DFT results

## rutile tin dioxide, substitutional Pd impurity at the Sn site, charge +1, spin 1/2, about C2v symmetry, nucleus: Sn with 6 O at 2.06 to 2.13 Å, 4.84 Å from the atom with the most spin
HSE06 hybrid DFT results
remark: the isotropic part lacks core polarization
principal ¹¹⁹Sn hyperfine coupling constant of smallest magnitude: 5.19 MHz
intermediate-magnitude principal value of the ¹¹⁹Sn hyperfine tensor: 5.24 MHz
principal ¹¹⁹Sn hyperfine coupling constant of largest magnitude: 5.66 MHz